{"compound": "freestanding (111)-oriented film of cubic HfO2 (P-43m, 2 cation layers thick)", "system": "zero adsorbate coverage", "method": "r²SCAN+rVV10", "remark": "this method missed its lab check; the film left that phase as it relaxed, and what it became depends on the search", "expansion (+) or contraction (−) of the 1–2 cation layer spacing relative to bulk (numbering starts at the outermost layer, both faces averaged) [%]": -3.7}
{"compound": "freestanding ZrO2 membrane with (010) faces and 6 cation layers, derived from the monoclinic P21/c polymorph", "system": "clean film held at +1.5% biaxial lattice strain", "method": "r²SCAN+rVV10", "remark": "this method missed its lab check", "expansion (+) or contraction (−) of the 1–2 cation layer spacing relative to bulk (numbering starts at the outermost layer, both faces averaged) [%]": -7.9, "expansion (+) or contraction (−) of the 2–3 cation layer spacing relative to bulk (numbering starts at the outermost layer, both faces averaged) [%]": 2.3, "expansion (+) or contraction (−) of the 3–4 cation layer spacing relative to bulk (numbering starts at the outermost layer, both faces averaged) [%]": -0.6}
{"compound": "polar o-phase (Pca21) Hf0.5Zr0.5O2 (001) film with 12 layers of metal ions and vacuum on both sides", "system": "polar axis: c, ordering: alternate Hf/Zr planes, positive face: F⁻ added, negative face: O → F, count on each face: 1 per 26 Å² cell", "method": "r²SCAN+rVV10", "remark": "not checked against measurements", "expansion (+) or contraction (−) of the 1–2 cation layer spacing relative to bulk (numbering starts at the face the polarization points toward) [%]": -5.5, "expansion (+) or contraction (−) of the 2–3 cation layer spacing relative to bulk (numbering starts at the face the polarization points toward) [%]": -0.8, "expansion (+) or contraction (−) of the 3–4 cation layer spacing relative to bulk (numbering starts at the face the polarization points toward) [%]": -0.6, "expansion (+) or contraction (−) of the 4–5 cation layer spacing relative to bulk (numbering starts at the face the polarization points toward) [%]": -0.2, "expansion (+) or contraction (−) of the 5–6 cation layer spacing relative to bulk (numbering starts at the face the polarization points toward) [%]": -0.1, "expansion (+) or contraction (−) of the 6–7 cation layer spacing relative to bulk (numbering starts at the face the polarization points toward) [%]": -0.1}